Simulation summary

Formula; System; Functional; Remark; Result
β-Si3N4(0001) with 6.0 NH2 and 6.0 NH per nm²; "N atom (in C6H18HfN3; bonded to 2 H and Hf; accepting an H bond from N) of the adsorbed product of the step N-Hf(NEtMe)3* + NH3 → N-Hf(NH2)(NEtMe)2* + HNEtMe (earlier: Hf(NEtMe)4 binds at N-H and loses NEtMe as HNEtMe), coverage 0.67 per nm²"; PBEsol ΔSCF on r2SCAN+rVV10 geometries; "not checked against measurements; the product may have lower forms"; core-level N 1s binding-energy shift (relative to N bonded to 3 H in gaseous NH3) -4.22 eV
α-cristobalite SiO₂(101) with 4.9 Q³ silanols/nm²; "N atom (in C6H20HfN3O3Sn; bonded to 2 C and Sn; one of 2 alike) of the adsorbed product of the step Hf-O-H* + Sn(NMe2)4 → Hf-O-Sn(NMe2)3* + HNMe2 (earlier: HfCl4 binds at O-H and loses Cl as HCl, then H2O replaces the grafted group's Cl with OH, releasing HCl (three times)), coverage = 0.61/nm2"; HSE06 ΔSCF on r2SCAN+rVV10 geometries; "not checked against measurements; the product may have lower forms"; core-level N 1s binding-energy shift (relative to N bonded to 2 C and Sn in gaseous Sn(NMe2)4) 0.72 eV
OH-terminated m-HfO₂(1̄11) (terminal OH: 2.3 nm⁻², bridging OH: 2.3 nm⁻²); N atom (bonded to C and N, and to Hf of the surface) of intact adsorbed 1,2,4-triazole, coverage = 0.76/nm2; PBEsol ΔSCF on r2SCAN+rVV10 geometries; not checked against measurements; core-level N 1s binding-energy shift (relative to N bonded to C and N in gaseous triazole) -0.42 eV